First-principles data

DFT (PBEsol) run on In6P5As [Pm], +3% biaxial strain in the (001) plane finished: energy relative to the unstrained cell = 18.10 meV/atom, mean in-plane stress, positive in tension = 3.549 GPa